{"compound": "CaAgAuGeS₂Se₂", "space_group": "C2", "method": "PBEsol", "remark": "doubtful: the cell and its end members may not have kept one structure", "energy of mixing from CaAu2GeS2Se2 and CaAg2GeS2Se2 in the C2 structure [meV/atom]": 4.782}